- CuNiSn intermetallic (I4/mmm, tetragonal), on the lattice of CuAuSn: PBE DOS near EF (about ±0.2 eV) 0.727 states/eV per atom, directionally averaged bare plasma frequency 5.261 eV, free-carrier plasma energy in the ab plane 5.281 eV, Drude plasma energy ħω_p along the c axis 5.219 eV, ⟨ρλ⟩ (orientational average) 9.478 10⁻¹⁶ Ω m², (ρλ)_ab 9.450 10⁻¹⁶ Ω m²
- BaFCl (P4/nmm), -1.5% biaxial strain in the (100) plane: AM05 direction-averaged hole mass mh (harmonic mean) 1.443 m_e, strain energy 2.667 meV/atom, average of the two in-plane principal stresses (tension taken as positive) -1.250 GPa